Calculated properties

With r2SCAN+rVV10, we obtain for a shorted capacitor of polar (Pca21) HfO2 (111) between Ru(0001) electrodes (6 cation planes thick, hcp Ru strained to fit the film, abrupt single-domain model, polarization counted from cubic fluorite, polarized from bottom to top, with one O vacancy just under cation plane 3 from the bottom (by its place in the cubic fluorite), on a site that is threefold in the bulk, one per 45 Å², neutral cell) (remark: not checked against measurements) a distance of the closest oxygen atom from the vacancy site in the optimised geometry of 2.40 Å and a distance of the closest hafnium atom from the vacancy site in the optimised geometry of 2.11 Å.